Within DD-RSH-CAM with spin-orbit coupling, monoclinic CuSrLiSiS₄ (space group Pc) is found to have a computed electronic band gap of 4.5 eV. monoclinic VHf₅C₆ (space group C2/m) was studied in linear response in r²SCAN, where its electron-phonon coupling strength equals 0.69.